DFT results

With PBE, we obtain for monoclinic Hf5Nb3N8 (P2/m) a lattice constant a of 6.427 Å, a lattice constant b of 4.484 Å, a lattice constant c of 7.077 Å, a density of 11.71 g/cm³, a mean distance to the nearest neighbour of 2.215 Å and a β of the conventional cell of 116.8 °.
Calculations on trigonal ordered Cd0.375Zn0.625S (P3m1) with PBEsol yield a lattice constant a of 3.896 Å, a lattice constant c of 25.83 Å, a density of 4.502 g/cm³ and a mean distance to the nearest neighbour of 2.363 Å.
With r2SCAN, we obtain for trigonal AlScO3 (P3m1) (pressure: 4.5 GPa) a lattice constant a of 3.111 Å, a lattice constant c of 6.361 Å, a density of 3.735 g/cm³ and a mean distance to the nearest neighbour of 1.874 Å. Experiment gives AlScO3 (perovskite, Pnma) at ambient pressure a density of 4.28 g/cm³.
With PBE, we obtain for VO2 (I4/m) a lattice constant a of 10.15 Å, a lattice constant c of 2.859 Å, a density of 3.743 g/cm³, a mean distance to the nearest neighbour of 1.858 Å and a shortest distance from V to another atom of 1.842 Å. As measured, it has a = 8.476, c = 3.824 Å (VO2 (A_H)). As measured, VO2 (monoclinic, P21/c) has a density of 4.65 g/cm³ (X-ray density).
With r2SCAN, we obtain for C36 NbCo2 (pressure: 5 GPa) a lattice constant a of 4.689 Å, a lattice constant c of 15.30 Å, a density of 9.611 g/cm³, a mean distance to the nearest neighbour of 2.470 Å, a shortest distance from Co to its first shell of neighbours of 2.324 Å and a longest distance from Co to its first shell of neighbours of 2.365 Å. In experiments on NbCo2 (C36, P63/mmc) at ambient pressure, a = 4.74, c = 15.46 Å.
With PBEsol, we obtain for orthorhombic InGa2Sb3 (Imm2) (+2% biaxial strain parallel to (001)) a lattice constant a of 4.505 Å, a lattice constant b of 13.52 Å, a lattice constant c of 6.124 Å, a density of 5.518 g/cm³, a mean distance to the nearest neighbour of 2.690 Å and a shortest distance from Sb to its first shell of neighbours of 2.666 Å.
Calculations on monoclinic PtPdGeSi (Pm) (+1% biaxial strain parallel to (010)) with PBEsol yield a lattice constant a of 5.732 Å, a lattice constant b of 3.520 Å, a lattice constant c of 6.131 Å, a density of 10.80 g/cm³, a mean distance to the nearest neighbour of 2.465 Å and a shortest distance from Pd to its first shell of neighbours of 2.445 Å.
Calculations on rhombohedral GaAlO3 (R-3) (-2% uniaxial deformation along [11-20]) with PBE yield a lattice constant a of 4.927 Å, a lattice constant c of 13.44 Å, a density of 5.174 g/cm³, a mean distance to the nearest neighbour of 1.884 Å, a shortest distance from Al to its first shell of neighbours of 1.867 Å and a longest distance from Al to its first shell of neighbours of 1.985 Å.